Calculated properties

Compound & Space group & System & Theory & Remark & Result \\
\hline
Ir3In7 & Im-3m & neutral In interstitial, 40-atom cell & PBEsol & doubtful & net spin magnetic moment per cell 0.473 Bohr magnetons; maximum site-projected spin moment 0.055 Bohr magnetons \\
(11$\bar{2}$0) Zn$_3$S$_2$Se surface & P3m1, No. 156 & 3.9 Å film & HSE06@PBE & - & CBM depth below vacuum 2.97 eV \\
Pd$_7$Sn & Fm$\bar{3}$m, No. 225 & - & revTPSS & - & near-Fermi-level density of states (DOS, window half-width ≈ 0.4 eV) 1.130 states/eV per atom \\
ordered W$_{0.25}$Mo$_{0.75}$Fe$_2$ & P3m1, No. 156 & V$_{Mo}^{0}$ center (next to 12 Fe, 3 Mo and 1 W), 36-atom cell, from the pure elements & r2SCAN+rVV10 & doubtful: it includes the strain energy of another functional's geometry & ΔE$_f$ 3.63 eV \\
ScCuO$_2$ & - & film with its surfaces parallel to the (11$\bar{2}$0) planes, about 10 Å thick, with Y for the outermost Sc & HSEsol & - & CBM depth below vacuum 1.10 eV \\
wurtsalt ZnZrN$_2$ & - & P$_{N}$ center (6-fold site), 1 in 18 & PET-OMat-S+D3(BJ) (machine-learned potential) & - & ΔE$_{sub}$ 1.30 eV \\
Fr$_2$NiO$_2$ & I4/mmm, No. 139 & Cl$_{O}$ center, 1 in 10 & sX-LDA & - & calculated energy of the lowest unoccupied state relative to the highest occupied state 1.865 eV; net spin magnetic moment per cell 9.001 Bohr magnetons; maximum site-projected spin moment 1.655 Bohr magnetons \\
MgHfPtZn & F-43m & (110) surface, 6.8 Å film & r2SCAN & - & near-Fermi-level density of states (DOS, window half-width ≈ 0.2 eV) 0.625 states/eV per atom \\